Computed values

crystal; symmetry; functional; largest squared electromechanical coupling factor for thickness-shear vibration [%]; maximum effective transverse piezoelectric coefficient e_31,f [C/m²]; energy-harvesting figure of merit FOM_max [GPa]
triclinic MgVSiO5; P1; r2SCAN+U and HSE06; 15.6; 1.82; 24.7
monoclinic KBiP2Se6; P21; r2SCAN+rVV10 and r2SCAN; 14.7; 0.71; 3.0
Ba4OCl6; P63mc; r2SCAN+rVV10 and r2SCAN; 3.9; 0.28; 1.1
triclinic AgTiMoO6; P1; r2SCAN and HSE06; 1.8; 0.78; 3.4
orthorhombic Ag2HgSiSe2S2; Fmm2; r2SCAN; 5.0; 0.57; 1.9
tetragonal ZrSnO4; I-4m2; r2SCAN; 0.4; 0.29; 0.9
monoclinic BaCu2SnS4 (CBTS); C2; r2SCAN; 2.0; 0.27; 0.79
Be(H2PO2)2; P41212; r2SCAN+rVV10 and r2SCAN; 0.0; 0.03; 0.02
monoclinic Ag2MgSiSe3S; Cm; r2SCAN; 4.1; 0.31; 1.3
BaPdIrO6; P312; r2SCAN and HSE06; 1.0; 0.34; 0.85
CaAgFeF6; P42nm; r2SCAN+U and HSE06; 0.3; 0.11; 0.21
monoclinic SrCa3V4O12; Pm; r2SCAN+U and HSE06; 2.4; 1.37; 3.2
orthorhombic CuCNH2S2; P212121; r2SCAN; 0.8; 0.12; 0.23
cubic Y5AgSe8; F-43m; r2SCAN+rVV10 and r2SCAN; 0.0; 0.02; 0
tetragonal SrLa2Fe2O7; I4mm; r2SCAN+U and HSE06; 1.4; 0.99; 3.3
monoclinic Mn2VO3(PO4); Cm; r2SCAN+U and HSE06; 37.9; 2.44; 32.3
orthorhombic Mg2VN3; Cmc21; r2SCAN; 21.9; 2.05; 28.1
tetragonal Mg2Zn3SeS4; I-4m2; r2SCAN; 2.6; 0.26; 1.0
tetragonal CdP2 (cadmium diphosphide); I4122; r2SCAN; 0.7; 0.28; 0.7
Li2TeO4; P4122; r2SCAN; 0.1; 0.09; 0.12
tetragonal Ga2TeS2; I41md; r2SCAN+rVV10 and r2SCAN; 0.4; 0.13; 0.3
rhombohedral BTO; -; r2SCAN; 78.5; 11; 111
hexagonal Na6MnTe4; P63mc; r2SCAN+rVV10 and HSE06; 6.2; 0.32; 1.2
tetragonal Zr2Pd2InSb; I-42d; r2SCAN; 0.1; 0.10; 0.05